DFT results

Crystal; Case; Functional; Remark; log10 of the reactive sticking probability at 300 °C, assuming no blocking by the layer
the reaction Mo(CH2CHCH2)Cp(CO)2* → Mo(CH2CHCH)Cp(CO)2* + H* on Mo(110) precovered with 2.9 CH2CHCH2 per nm²; 1.75 nm² cell; harmonic transition-state theory on RPBE//rev-vdW-DF2; "the layer rearranges into a higher form than its reference, and a lower one may exist; the search may have missed a lower arrangement of the layer; only an estimate, as no saddle converged; may be too fast, as any rise to the separated fragments isn't counted"; -17.3
reaction Ru(PhEt)(chd)* → Ru(cyclo[CH2CHCHCHCHCH])(PhEt)* + H* on Ru(0001) precovered with 1.3 PhEt per nm²; 1.59 nm² cell, PhEt: ethylbenzene, chd: 1,3-cyclohexadiene; harmonic transition-state theory on RPBE//rev-vdW-DF2; "any barrier to entering the layer is left out; may be too fast, as any rise to the separated fragments isn't counted"; -18.9